GaAs (gallium monoarsenide), As–Ga defect pair (As(Ga)–Ga(As)), charge 0, atom: As with 1 Ga at 2.49 Å and 3 As at 2.49 Å, part of the defect | HSE06 ΔSCF on r2SCAN geometries (remark: such values missed their lab check; one k-point can split like atoms by about 0.3 eV) | core-level As 3d binding-energy shift (relative to the perfect crystal): 1.43 eV